| formula | symmetry | system | theory | remark | result |
|---|---|---|---|---|---|
| SiPN3 | P21 | - | r2SCAN | - | NN P–N separation 1.53 angstrom; NN Si–N separation 1.64 angstrom |
| langasite-type TaAl3Sr3Si2O14 | - | conduction-band electrons | r²SCAN+SOC | The electrons are so heavy that they may hop rather than move in bands, which the calculation assumes | thermoelectric power (TEP) at room temperature with doping of 1e+18 per cubic centimetre -786 uV/K; thermoelectric power (TEP) at room temperature with doping of 1e+19 per cubic centimetre -587 uV/K; thermoelectric power (TEP) at room temperature with doping of 1e+20 per cubic centimetre -388 uV/K; thermoelectric power (TEP) at room temperature with doping of 1e+21 per cubic centimetre -177 uV/K |